First-principles data

At the DFT (PBEsol) level, BaTiO3 in Amm2 (-0.75% uniaxial strain along [001]) shows a longest O–X distance (X = first-shell neighbor) of 1.992 angstrom and a ⟨ε_⊥⟩ of 0.102 %. At the DFT (PBEsol) level, disodium disulfide (NaS) in Pm-3m, cubic (at 6 GPa) shows a density of states N(E) averaged over approximately E_F ± 0.2 eV of 0.750 states/eV per atom and an avg. Fermi velocity v_F of 5.839 10⁵ m/s. According to DFT (PBEsol), O3-NaTiO2 (on the lattice of CuTiO2) has a calculated band gap E_g of 0.00 eV. At the DFT-LDA level, Ta6ZrC7 in Immm, orthorhombic (remark: doubtful: it includes the strain energy of another functional's geometry) shows a formation energy per atom of -0.77 eV/atom. At the SCAN level, Ga4AlIn3As8 in R3m shows an average electron effective mass of 0.04 mₑ. At the DFT-LDA level, PdAu4Cu3Sn4 in C2/m, monoclinic (-1.6% uniaxial strain along [010]) shows a density of states N(E) averaged over approximately E_F ± 0.4 eV of 0.315 states/eV per atom, a total energy per atom referenced to zero strain of 1.974 meV per atom and a uniaxial stress (tension positive) of -2.080 GPa. According to DFT (PBEsol), NiPd in P4/nmm, tetragonal has an intraband plasma energy for polarisation parallel to the basal plane of 6.236 eV, a Drude plasma energy ħω_p along the c axis of 5.478 eV, a product of resistivity and electron mean free path, averaged over directions of 6.523 10⁻¹⁶ Ω m², a basal-plane ρλ of 5.795 10⁻¹⁶ Ω m², a bulk resistivity × MFP, c direction of 8.712 10⁻¹⁶ Ω m² and a Hill-averaged Poisson ratio of 0.335. At the rigid-ion Morse (force field) level, strontium tin oxide (SrSnO3) in P4/mbm, tetragonal shows an energy difference ΔE with respect to the Pm-3m phase of -3.36 meV per atom.